DFT-r2SCAN predicts that a Si dangling bond (backed by two O and one Si) near the interface of SiO2 on Si0.75Ge0.25(110) strained to Si (1.4 Å into the amorphous SiO2 from interface 1, total charge 0, reaction: Si• + H2O → Si-OH + H) (remark: one path at one site in one model; the released atom ends up bonded, not free; an end point may not be fully relaxed; not checked against measurements) has a FS energy referenced to the separated reactants, neutral dangling bond and gas-phase H2O of -0.97 eV.

LAK on r2SCAN geometries predicts that a Zn atom (bonded to 5 O; to 4 O without the defect; 2.53 Å from the defect) at interstitial H (charge -1; as a hydroxyl; nearest metals Zn at 2.5 Å, Zn at 2.5 Å, Zn at 2.6 Å, Zn at 2.6 Å and In at 2.7 Å) in non-crystalline In-Zn oxide of metal composition In:Zn = 1:2 (remark: such values missed their lab check; a learned potential made the glass; it may ionize in a larger cell; metals trap two of the electrons, and in HSE06 such forms are almost never as stable as charge +1) has a ⁶⁷Zn NMR quadrupolar coupling parameter C_Q of -12.8 MHz.

DD-PBE0 on r2SCAN+rVV10 geometries gives Al-substituted rutile TiO2 (16-f.u. supercell, 2 Al_Ti, 1 oxygen vacancy) ((110) epilayer commensurately strained on SnO2, most stable atomic arrangement identified, sp. gr. P1) (remark: not checked against measurements; the rutile cell can't hold a distortion that may lower it; for one orientation of the dopants) a computed band-gap energy of 3.6 eV.

PBE0-D3(BJ)//ωB97X-D3(BJ) predicts that the gas-phase dissociative electron attachment e⁻ + As(NMe2)2 → As(NMe2) + NMe2⁻ (remark: not checked against measurements; a ground state's spin is unsure) has a thermochemical reaction threshold ΔE(0 K) of 1.87 eV.

optB88-vdW//rev-vdW-DF2 predicts that the reaction SiH2OCH(CH2N(CH3)2)(CH3)* → dmap* + SiH2* on Ni/Si-terminated NiSi(010) (axes b < a < c) (dmap: 1-dimethylamino-2-propoxide) (remark: the same calculation in rev-vdW-DF2 missed its lab check) has a reaction barrier measured from the adsorbed reactant of 0.04 eV.

DFT-PBEsol predicts that F migration by the vacancy mechanism in rock-salt TiN in Fm-3m (path: the lowest for long-range travel, on N's site, paired with a vacancy of N) (remark: a rival form or path lies close; not checked against measurements) has a migration energy E_m at ΔV/V_0 = -1.5% (hydrostatic) of 2.809 eV, a migration energy E_m at ΔV/V_0 = +1.5% (hydrostatic) of 2.515 eV, a migration energy at -2% biaxial strain in the (001) plane for the most favorable orientation of 2.795 eV, a migration energy at +2% biaxial strain in the (001) plane for the most favorable orientation of 2.260 eV, a minimum hopping barrier among orientations at ε = -1% under uniaxial stress σ ∥ [100] of 2.695 eV and a minimum hopping barrier among orientations at ε = +1% under uniaxial stress σ ∥ [100] of 2.549 eV.

r2SCAN+rVV10 gives monoclinic (P21/c) HfO2 with uncompensated vacancies on 3.12% of the O sites (clamped to the polar phase's (001) plane at +2% biaxial strain, in its own lowest orientation, Hf32O62 cell) an effective coordination number around Hf of 6.5, an average bond distance of Hf to its bonded neighbors of 2.122 Å, an effective coordination number around O of 3.4 and an average bond distance of O to its bonded neighbors of 2.124 Å.

r2SCAN-D4/SMD//B3LYP-D4 predicts that the Si-N bond-breaking reaction in wet etching of silicon nitride (modeled as a Si(OH)3-N(SiH3)2 cluster) by aqueous OH⁻ with N(CH3)4⁺ (associative mechanism, 3 additional explicit waters, preformed etchant complex at 1 mol/L) (remark: this method missed its lab check; the change with temperature is unreliable; ωB97M-V's Si-N barriers are far below those from measured etch rates) has a log10 of the per-bond transition state theory rate in s⁻¹ at 80 °C with 1 M preformed etchant complex of 2.8.

scalar-relativistic MP2 predicts that the B–Lu pair (neutral atoms, isolated) (lowest electronic state found, unrestricted calculation) (remark: unlike r2SCAN's) has a difference between the numbers of majority- and minority-spin electrons at 0.2 Å of 2.

DFT-r2SCAN predicts that Os3Sn7 in Im-3m (crystal structure from r2SCAN) has a Sharvin conductance per unit area through the (001) plane of 0.311 ×10¹⁵ S/m², a Sharvin conductance per unit area through the (110) plane of 0.312 ×10¹⁵ S/m² and a Sharvin conductance per unit area through the (111) plane of 0.318 ×10¹⁵ S/m².

rev-vdW-DF2 gives AlMe2Cl adsorbed on bare Ag(111) (coverage 0.87 per nm², intact) (remark: the same calculation in r2SCAN+rVV10 missed its lab check; counts from the monomer, though the vapour can be largely dimers) an E_ads (negative for stable adsorption) of -0.77 eV.

PBEsol (partly with r2SCAN force constants) + T-matrix and Boltzmann transport predicts that a lead-on-aluminum substitution (PbAl) in AlN (direction-averaged, q = -1, n_def = 1e20 cm⁻³, carrier-phonon scattering not included) (remark: the same calculation in r2SCAN missed its lab check on dopants that give free carriers; the defect's scattering is probably a little low) has a lattice thermal conductivity κ_L at 300 K including only the force-constant perturbation of the defect of 126 W/m·K.